Computed values

monoclinic InAu2CuO6 (space group No. 15) by r2SCAN+rVV10 -> electron effective mass at 2° from [101] 1.1 mₑ, electron effective mass along [010] 1.3 mₑ, electron effective mass me* at 23° from c 19 mₑ
rhombohedral Nb6YCl18 (space group No. 148) by r2SCAN+rVV10 -> electron effective mass in the ab plane 46 mₑ, me* along c 16 mₑ
rhombohedral silver aluminum disulfide (AgAlS2) (space group No. 160) by r²SCAN -> electron effective mass in the ab plane 0.31 mₑ, me* along c 0.17 mₑ
rhombohedral CuRb2Cs3Sb2 (space group No. 166) by r2SCAN+rVV10 -> electron effective mass in the ab plane 0.24 mₑ, me* along c 0.25 mₑ
monoclinic BiSmO4 (space group No. 15) by r²SCAN -> electron effective mass me* at 4° from c 0.32 mₑ, electron effective mass along [010] 0.42 mₑ, mn* at 4° to the bc-plane normal 0.46 mₑ
orthorhombic CrGd2SbO7 (space group No. 74) by r2SCAN+U -> electron effective mass along [010] 0.58 mₑ, me* along c 0.64 mₑ, me*[100] 0.97 mₑ
tetragonal PaLuO4 (space group No. 123) by r²SCAN -> electron effective mass in the ab plane 1.7 mₑ, me* along c 1.3 mₑ
trigonal AlTbTeO6 (space group No. 149) by r²SCAN -> electron effective mass in the ab plane 0.55 mₑ, me* along c 0.59 mₑ